Zr2CN4 (No. 164) was studied in BEEF-vdW (remark: without LO-TO splitting), where its highest-frequency Γ mode without LO–TO splitting equals 2083 1/cm.

Within DFT-r2SCAN, β-beryllium monoxide is found to have a bulk modulus of 209 GPa. Measurements on BeO (P63mc) find a bulk modulus of 224 GPa (room temperature or extrapolated to static limit).

Within DFT-r2SCAN, L12 TiAl3 (Pm-3m) is found to have a density of states within about 0.2 eV of the Fermi energy of 0.552 states/eV per atom, an average Fermi velocity of 5.416 10⁵ m/s, a direction-averaged Drude plasma frequency of 6.035 eV and a bulk resistivity × MFP, directional mean of 9.447 10⁻¹⁶ Ω m².

CaSr3Zn2 (P4mm) was studied in DFT-PBEsol (remark: without LO-TO splitting), where its highest-frequency Γ mode without LO–TO splitting equals 154 1/cm.

Hg2AsI2 (No. 2) was studied in DD-PBE0, where its calculated electronic band gap equals 2.2 eV.

Ga3PSb2 (No. 156) was studied in DFT-PBEsol, where its min. optical phonon freq. at Γ (imag. as negative) equals 40.23 1/cm.

Within DFT-r2SCAN, TiNb5 (No. 65) (remark: without LO-TO splitting) is found to have a highest-frequency Γ mode without LO–TO splitting of 220 1/cm.

Within OFR2, Al3B2P3As2 (No. 160) ((0001)-plane biaxial strain: +0.75%) is found to have a calculated electronic band gap of 0.6 eV.